DFT results

With r2SCAN meta-GGA, we obtain for Mg3Rh4B2 (No. 10) a magnetization M of 0.00 μB per atom.

With rev-vdW-DF2, we obtain for Ba2CaO3 (No. 164) a magnetization M of 0.00 μB per atom.

Calculations on CuAlOTe (No. 129) with HSE06 hybrid DFT yield a magnetization M of 0.00 μB per atom.

Calculations on NbAs (niobium arsenide) (No. 109) with r2SCAN meta-GGA yield a magnetization M of 0.00 μB per atom.

With r²SCAN+rVV10, we obtain for InZr3N2 (No. 194) a magnetization M of 0.00 μB per atom.

Calculations on Fe3GaSi2 (No. 191) with r2SCAN meta-GGA yield a magnetization M of 0.00 μB per atom.

Calculations on LaZn5 (No. 191) with r²SCAN+rVV10 yield a magnetization M of 0.00 μB per atom.

With r²SCAN+rVV10, we obtain for Zr3TiO (No. 221) a magnetization M of 0.00 μB per atom.

With DFT (PBEsol), we obtain for W7Mo (No. 166) a magnetization M of 0.00 μB per atom.

Calculations on InIrO4 (No. 65) with r2SCAN meta-GGA yield a magnetization M of 0.00 μB per atom.

With r2SCAN meta-GGA, we obtain for YPt2Al2 (No. 129) a magnetization M of 0.00 μB per atom.

With r2SCAN meta-GGA, we obtain for Nd2BiO (No. 129) (remark: 4f moments left out) a magnetization M of 0.00 μB per atom.